When monoclinic VO(H2PO2)2·H2O (C2/c) is calculated with r2SCAN+U+rVV10, the electron density of states mass is 9.7 m_e, the effective density of conduction states at 300 K is 7.5e+20 per cm³, the distance to the next conduction band of its spin is 0.00 eV, the distance to the conduction bottom of the other spin is 0.75 eV, the hole mass is 19 m_e and the hole density of states mass is 11 m_e.
When monoclinic CsGeSbTe3 (P2_1/m) is calculated with r2SCAN+rVV10, the electron density of states mass is 0.81 m_e, the effective density of conduction states at 300 K is 1.8e+19 per cm³, the distance to the next conduction band is 0.34 eV, the hole mass is 0.50 m_e, the hole density of states mass is 1.5 m_e and the effective density of valence states at 300 K is 4.6e+19 per cm³.
We ran DFT-r2SCAN on monoclinic O7Si2SrZr (P2_1/c) and found that its electron density of states mass is 7.1 m_e, its effective density of conduction states at 300 K is 4.7e+20 per cm³, its distance to the next conduction band is 0.00 eV, its hole mass is 6.0 m_e, its hole density of states mass is 6.7 m_e and its effective density of valence states at 300 K is 4.3e+20 per cm³.
When monoclinic BaI6U (Cc) is calculated with r2SCAN+rVV10, the electron density of states mass is 5.2 m_e, the effective density of conduction states at 300 K is 3e+20 per cm³, the distance to the next conduction band of its spin is 0.00 eV, the distance to the conduction bottom of the other spin is 0.99 eV, the hole mass is 34 m_e and the hole density of states mass is 9.3 m_e.
When CsVP2O7 (P21/c) is calculated with r2SCAN+U, the electron density of states mass is 5.7 m_e, the effective density of conduction states at 300 K is 3.4e+20 per cm³, the distance to the next conduction band of its spin is 0.00 eV, the distance to the conduction bottom of the other spin is 1.28 eV, the hole mass is 24 m_e and the hole density of states mass is 12 m_e.
When monoclinic zirconium(IV) sulfide (ZrS2) (C2/m) is calculated with DFT-r2SCAN, the electron density of states mass is 1.8 m_e, the effective density of conduction states at 300 K is 6.2e+19 per cm³, the distance to the next conduction band is 0.03 eV, the hole mass is 0.90 m_e, the hole density of states mass is 1.3 m_e and the effective density of valence states at 300 K is 3.9e+19 per cm³.
When tetragonal AcO8PaSi2 (I-4m2) is calculated with DFT-r2SCAN, the electron density of states mass is 24 m_e, the effective density of conduction states at 300 K is 2.9e+21 per cm³, the distance to the next conduction band is 0.00 eV, the hole mass is 1.4 m_e, the hole density of states mass is 7.7 m_e and the effective density of valence states at 300 K is 5.4e+20 per cm³.
When rhombohedral LaSe2Tl (R-3m) is calculated with r2SCAN+rVV10, the electron density of states mass is 3.2 m_e, the effective density of conduction states at 300 K is 1.4e+20 per cm³, the distance to the next conduction band is 0.27 eV, the hole mass is 0.37 m_e, the hole density of states mass is 0.37 m_e and the effective density of valence states at 300 K is 5.7e+18 per cm³.
When monoclinic BaFeNpO5 (C2/c) is calculated with r2SCAN+U, the electron density of states mass is 1.8 m_e, the effective density of conduction states at 300 K is 6.1e+19 per cm³, the distance to the next conduction band of its spin is 0.10 eV, the distance to the conduction bottom of the other spin is 0.32 eV, the hole mass is 9.4 m_e and the hole density of states mass is 8.1 m_e.
When tetragonal Cu2GeMgSe4 (I-42m) is calculated with DFT-r2SCAN, the electron density of states mass is 0.11 m_e, the effective density of conduction states at 300 K is 8.8e+17 per cm³, the distance to the next conduction band is 1.45 eV, the hole mass is 0.74 m_e, the hole density of states mass is 1.5 m_e and the effective density of valence states at 300 K is 4.8e+19 per cm³.
When monoclinic Ac2HgO8Pu (P2/m) is calculated with DFT-r2SCAN, the electron density of states mass is 15 m_e, the effective density of conduction states at 300 K is 1.5e+21 per cm³, the distance to the next conduction band of its spin is 0.51 eV, the hole mass is 4.7 m_e, the hole density of states mass is 5.3 m_e and the effective density of valence states at 300 K is 3e+20 per cm³.
We ran DFT-r2SCAN on Ga-1212 (Cu2GaO7Sr2Y) and found that its electron density of states mass is 2.1 m_e, its effective density of conduction states at 300 K is 7.8e+19 per cm³, its distance to the next conduction band of its spin is 0.00 eV, its hole mass is 0.58 m_e, its hole density of states mass is 2.3 m_e and its effective density of valence states at 300 K is 8.6e+19 per cm³.
We ran r2SCAN+U on monoclinic MnO4V (Pc) and found that its electron density of states mass is 1.4 m_e, its effective density of conduction states at 300 K is 4.4e+19 per cm³, its distance to the next conduction band of its spin is 0.46 eV, its distance to the conduction bottom of the other spin is 0.75 eV, its hole mass is 4.6 m_e and its hole density of states mass is 5.8 m_e.
When monoclinic C6H11NO (C2/c) is calculated with r2SCAN+rVV10, the electron density of states mass is 2.0 m_e, the effective density of conduction states at 300 K is 7.2e+19 per cm³, the distance to the next conduction band is 0.17 eV, the hole mass is 7.2 m_e, the hole density of states mass is 5.9 m_e and the effective density of valence states at 300 K is 3.6e+20 per cm³.
When HgGa2I2 (R-3m) is calculated with r2SCAN+rVV10, the electron density of states mass is 1.4 m_e, the effective density of conduction states at 300 K is 4e+19 per cm³, the distance to the next conduction band is 0.16 eV, the hole mass is 0.69 m_e, the hole density of states mass is 0.76 m_e and the effective density of valence states at 300 K is 1.7e+19 per cm³.
When Na2TlScBr6 (R3) is calculated with r2SCAN+rVV10, the electron density of states mass is 8.6 m_e, the effective density of conduction states at 300 K is 6.3e+20 per cm³, the distance to the next conduction band is 0.01 eV, the hole mass is 3.3 m_e, the hole density of states mass is 10 m_e and the effective density of valence states at 300 K is 8e+20 per cm³.